DFT results

orthorhombic ordered Mo0.75W0.25Se2 (Pmm2) by GFN1-xTB (tight binding) => calculated bandgap energy 1.11 eV
trigonal AsIn3Sb2 (P3m1) by GGA-PBEsol => a-axis lattice constant 4.511 Å, length of lattice vector c 11.05 Å, density 5.649 g/cm3, average distance from each atom to its closest neighbor 2.728 Å
hexagonal BaPt5 (P6/mmm) by GGA-PBEsol => mean atomic volume 19.0 A^3/atom
trigonal ordered FeSe0.5Te0.5 (P-3m1) by GGA-PBE => density 7.556 g/cm3, average distance from each atom to its closest neighbor 2.556 Å, a-axis lattice constant 3.997 Å, length of lattice vector c 10.11 Å, average distance from the Fe site to the atoms in its nearest-neighbour shell 2.603 Å